Computed values

Task: estimate the DFT-PBEsol result for hexagonal Y3NiLi2Al3 (space group No. 189) (keeping the Y3NiZn2Al3 lattice).
Answer: 300 K lattice-scattering resistivity in the basal plane 96.83 μΩ·cm, phonon resistivity ρph parallel to c at T = 300 K 63.25 μΩ·cm, total EPC strength λ 0.488 and mean free path le of conduction electrons at 300 K 2.165 nm

Task: estimate the DFT-r2SCAN result for tetragonal TiNb2Mn3 (space group No. 123).
Answer: magnetization M 0.08 μ_B/atom